WC gives a (100) slab of indium gallium arsenide InGa4As5 (Imm2, orthorhombic) (8.3 Å film) a VBM depth below vacuum of 4.92 eV. rev-vdW-DF2 gives a sheet of 3R-molybdenum diselenide (3 layers) (remark: doubtful) a VBM depth below vacuum of 5.19 eV. HSEsol gives the (110) surface of HfSi2C3 (Cmc21) (9.9 Å film) a VBM depth below vacuum of 4.09 eV. PBEsol gives the (11-20) surface of InGaZnO4 (R3m) (6.6 Å film) a VBM depth below vacuum of 6.38 eV. MS2 predicts that a (11-20) slab of thallium bismuth telluride (R-3m, rhombohedral) (9.0 Å film) has a VBM depth below vacuum of 4.52 eV. LDA predicts that a sheet of gamma-InSe (R3m) (3 layers) (remark: doubtful) has a VBM depth below vacuum of 5.49 eV. PBE+D3(BJ) gives a (11-20) slab of Cd5S3SeTe (R3m, rhombohedral) (8.5 Å film) a VBM depth below vacuum of 5.62 eV. rev-vdW-DF2 gives a sheet of 1T-PtSSe (1 layer) (remark: doubtful) a VBM depth below vacuum of 5.70 eV. LDA predicts that a sheet of MoSTe (P-3m1, trigonal) (4 layers) has a VBM depth below vacuum of 5.30 eV. HSE06@PBE predicts that a sheet of Sn4Se3S5 (Cm, monoclinic) (1 layer) (remark: doubtful) has a VBM depth below vacuum of 6.77 eV. r2SCAN+rVV10 gives a sheet of 1T-SnSSe (1 layer) (remark: doubtful) a VBM depth below vacuum of 6.68 eV. HSE06@PBE gives a (100) slab of aluminum phosphate (I-4, tetragonal) (7.6 Å film) a VBM depth below vacuum of 9.82 eV. PBEsol gives the (001) surface of rutile HfO2 (P42/mnm) (4.8 Å film) a VBM depth below vacuum of 4.74 eV. r²SCAN gives a (001) slab of ruthenium disulfide (Pnnm, orthorhombic) (9.0 Å film) a VBM depth below vacuum of 4.98 eV. PBE gives a (11-20) slab of LiNbO3-type zinc metagermanate (R3c, rhombohedral) (7.6 Å film) a VBM depth below vacuum of 7.17 eV. HSE06@PBE gives the (010) surface of GeSiO4 (Cmmm) (15.3 Å film) a VBM depth below vacuum of 9.03 eV. PBEsol gives a (11-20) slab of lithium scandium sulfide LiScS2 (P-6m2, hexagonal) (4.3 Å film) a VBM depth below vacuum of 5.56 eV. PBEsol gives a (10-10) film of AlAs (about 14 Å thick, with P for the outermost As) a VBM depth below vacuum of 5.49 eV. PBE predicts that a (010) slab of In5P3As2 (Cm, monoclinic) (4.3 Å film) has a VBM depth below vacuum of 5.28 eV. HSE06@PBE gives a (10-11) slab of alpha-alumina (9.9 Å film) a VBM depth below vacuum of 8.50 eV. WC predicts that a (11-20) slab of cadmium zinc sulfide CdZnS2 (R3m, rhombohedral) (4.0 Å film) has a VBM depth below vacuum of 6.22 eV. PBE gives a (001) slab of rock-salt zinc oxide (Fm-3m, cubic) (17.1 Å film) a VBM depth below vacuum of 5.08 eV. Experiment gives ZnO (P63mc) an ionisation energy of 8 eV (approximate). PBEsol gives a (100) slab of scandium gallium nitride Sc3Ga2N5 (C2/m, monoclinic) (9.0 Å film) a VBM depth below vacuum of 4.36 eV. r²SCAN gives a (100) slab of In4GaP2As3 (Imm2, orthorhombic) (8.5 Å film) a VBM depth below vacuum of 5.24 eV. SCAN gives a (100) slab of Na3HF2 (C2/m, monoclinic) (10.0 Å film) a VBM depth below vacuum of 4.73 eV. HSE06 gives a (001) slab of thorium cerium oxide Th2CeO6 (Immm, orthorhombic) (5.8 Å film) a VBM depth below vacuum of 4.85 eV. PBEsol predicts that the (010) surface of GeSc2SeTe3 (Imm2) (8.7 Å film) has a VBM depth below vacuum of 4.50 eV. HSEsol gives a (100) slab of stishovite (silica) (P42/mnm, tetragonal) (6.3 Å film) a VBM depth below vacuum of 10.07 eV. Measurements on SiO2 (amorphous) find an ionisation energy of 9.4 eV. PBE predicts that a (11-20) slab of In3Al2P3As2 (R3m, rhombohedral) (4.1 Å film) has a VBM depth below vacuum of 5.51 eV. PBEsol gives a (11-20) slab of Cd2AsBr (P3m1, trigonal) (4.2 Å film) a VBM depth below vacuum of 5.28 eV. optB88-vdW gives a sheet of 2H-tungsten ditelluride (P63/mmc, hexagonal) (2 layers) a VBM depth below vacuum of 4.72 eV. PBE+D3 predicts that a (0001) slab of magnesium metasilicate ilmenite (9.2 Å film) has a VBM depth below vacuum of 5.10 eV.